clean Cu(110) surface after uptake of 16.7 N atoms/nm², 0.72 nm² cell
functional: r2SCAN+rVV10
remark: a rebuilt layer, which a real surface needn't reach; the slab may be too thin
average Bader charge of added N bonded to 5 Cu, at least one of which lies more than 0.6 Å above it: -1.32 e
average bond distance r(N–Cu) for added N located more than 0.6 Å below the topmost of its 5 bonded Cu: 1.842 Å

hydroxylated rutile SnO2(110), with 4.7 terminal OH and 4.7 bridging OH per nm², after adsorbing 6.2 HCl per nm², 1.29 nm² cell
functional: r2SCAN+rVV10
remark: sensitive to the slab's thickness
Bader charge state (average net charge) of newly added H attached to 1 O: 0.63 e
mean H-O bond distance for added H coordinated to 1 O: 1.014 Å

4H-SiC(0001), with one H on each top Si atom, after adsorbing 2.0 HCl per nm², 0.98 nm² cell
functional: r2SCAN+rVV10
remark: a rebuilt layer, which a real surface needn't reach; on the hexagonally stacked one of this polytype's two terraces
Bader charge state (average net charge) of newly added Cl attached to 1 Si: -0.79 e
mean Cl-Si bond distance for added Cl coordinated to 1 Si: 2.071 Å

fluorinated monoclinic ZrO2(001), with 7.5 bridging F per nm², after adsorbing 3.7 HF per nm², 1.07 nm² cell
functional: r2SCAN+rVV10
Bader charge state (average net charge) of newly added H attached to 1 O: 0.63 e
mean H-O bond distance for added H coordinated to 1 O: 0.965 Å

clean Ru(0001) surface after uptake of 4.0 F atoms/nm², 0.76 nm² cell
functional: r2SCAN+rVV10
mean q_Bader of added F (fcc hollow, bonded to 3 Ru): -0.67 e
mean fluorine–ruthenium bond length for added fluorine bound to 3 ruthenium atoms in a face-centered cubic hollow site: 2.245 Å

clean W(110) surface after uptake of 1.2 F atoms/nm², 0.85 nm² cell
functional: r2SCAN+rVV10
Bader charge state (average net charge) of newly added F attached to 2 W: -0.73 e
mean F-W bond distance for added F coordinated to 2 W: 2.125 Å

initially bare Ge(100), with buckled dimers (p(2×2)), after adsorbing 1.6 O per nm², 1.28 nm² cell
functional: r2SCAN+rVV10
remark: a rebuilt layer, which a real surface needn't reach
average Bader charge of added O bonded to 3 Ge, at least one of which lies more than 0.6 Å above it: -1.31 e
average bond distance r(O–Ge) for added O located more than 0.6 Å below the topmost of its 3 bonded Ge: 1.908 Å

fluorinated bixbyite In₂O₃(111) with 3.4 bridging F/nm², after substituting 2 F for each of 0.6 O/nm², 1.78 nm² cell
functional: r2SCAN+rVV10
Bader charge state (average net charge) of newly added F attached to 3 In: -0.79 e
mean F-In bond distance for added F coordinated to 3 In: 2.386 Å

HF/m-HfO₂(1̄11) at a coverage of 0.8 HF per nm², starting from the clean surface, 1.31 nm² cell
functional: r2SCAN+rVV10
remark: a rebuilt layer, which a real surface needn't reach
Bader charge state (average net charge) of newly added H attached to 1 O: 0.57 e
mean H-O bond distance for added H coordinated to 1 O: 0.964 Å

reconstructed, initially bare β-Ga₂O₃(010) surface with 7.3 HBr/nm² adsorbed, 1.37 nm² cell
functional: r2SCAN+rVV10
remark: a rebuilt layer, which a real surface needn't reach
Bader charge state (average net charge) of newly added H attached to 1 O: 0.62 e
mean H-O bond distance for added H coordinated to 1 O: 0.977 Å

monolayer MoS₂ with 11.5 S atoms per nm² each replaced by 2 O, 1.40 nm² cell
functional: r2SCAN+rVV10
remark: a rebuilt layer, which a real surface needn't reach
average Bader charge of added O bonded to 2 Mo, at least one of which lies more than 0.6 Å above it: -1.08 e
average bond distance r(O–Mo) for added O located more than 0.6 Å below the topmost of its 2 bonded Mo: 1.949 Å

a rearranged form of amorphous Si3N4 with NH2 and NH, after replacing 1.7 NH2 per nm² by F, 1.16 nm² cell
functional: r2SCAN+rVV10
remark: one patch of a glass that a learned potential made
Bader charge state (average net charge) of newly added F attached to 1 Si: -0.89 e
mean F-Si bond distance for added F coordinated to 1 Si: 1.611 Å